| crystal | system | theory | remark | log10(ν / s⁻¹) of the reaction out of the adsorbed state at 250 °C | log10 of the rate constant from the adsorbed state in s⁻¹ at 250 °C |
|---|---|---|---|---|---|
| a-HfO$_2$ slab with 6.7 surface OH per nm² | reaction CoCp2 → Co(C5H5)* + C5H5* (CoCp2 = bis(cyclopentadienyl)cobalt), 10 Pa gas pressure, 1.19 nm² cell | transition-state theory on r²SCAN+rVV10 | this method missed its lab check on sticking probabilities; a lower path may exist; a spin crossing wasn't calculated; a structure isn't fully relaxed; its electronic state is in doubt; one patch of a glass that a learned potential made; the path was followed in a higher electronic state; the saddle covers only part of the step; with estimated vibrations | 12.6 | -3.3 |